Calculated properties

ordered Zr0.5Ti0.5O2 [Cm], (010)-plane biaxial strain: -2.4% / DFT-PBEsol / E(ε) − E(0) 15.70 meV/atom / half-trace of the in-plane stress tensor (compression negative) -8.008 GPa